Computed values

We ran DFT-r2SCAN on the (100) facet of La1 O4 Ta1 (P2₁) and found that its surface formation energy is 0.82 J/m^2. We ran DFT-PBEsol on the (201) facet of Hf2 K1 S4 (P2₁/m) and found that its surface formation energy is 0.43 J/m^2. We ran DFT-r2SCAN on the (101̄) facet of Al1 Ga1 O3 (P2₁/c) and found that its surface formation energy is 1.51 J/m^2. We ran DFT-r2SCAN on the (101̄0) facet of Co1 Ru3 (P6₃/mmc) and found that its surface formation energy is 2.84 J/m^2. We ran DFT-r2SCAN on the (021) facet of La23 O48 Pd1 (Pm) (remark: may be polar) and found that its surface formation energy is 0.79 J/m^2. We ran DFT-r2SCAN on the (011̄5) facet of Re3 Ta1 Zr2 (R3̄m) and found that its surface formation energy is 2.95 J/m^2. When the (130) facet of Al9 Ba1 Cs1 Mg7 N16 Sr2 (P1) is calculated with DFT-r2SCAN (remark: may be polar), the surface formation energy is 1.40 J/m^2. When the (112) surface of LiPt2Al (P4/mmm) is calculated with DFT-r2SCAN, the surface formation energy is 1.68 J/m^2. We ran r2SCAN+rVV10 on the (001) facet of Ag1 Ga1 Hg1 Se4 Zn1 (I4̄) and found that its surface formation energy is 0.59 J/m^2. When the (101̄0) facet of Ga1 In1 Sc6 (P6̄m2) is calculated with DFT-r2SCAN, the surface formation energy is 1.27 J/m^2. We ran r2SCAN+rVV10 on the (010) facet of Cu2 Ge1 Se2 Te1 (Cc) and found that its surface formation energy is 0.52 J/m^2. When the (101̄) facet of Nb3 Ta2 Te4 (C2/m) is calculated with DFT-r2SCAN, the surface formation energy is 0.32 J/m^2. We ran DFT-r2SCAN on the (1-11) surface of Zn8Ga4NbSb3N16 (P1) (remark: may be polar) and found that its surface formation energy is 1.39 J/m^2. When the (0001) facet of Bi2 C5 Ca1 Hf6 (R3̄m) is calculated with DFT-r2SCAN, the surface formation energy is 0.14 J/m^2. When the (101) surface of SrCaHf2O6 (P42/nmc) is calculated with r2SCAN+rVV10, the surface formation energy is 1.66 J/m^2. We ran r2SCAN+U+rVV10 on the (001) facet of Ga1 O8 V3 (Cm) and found that its surface formation energy is 0.67 J/m^2.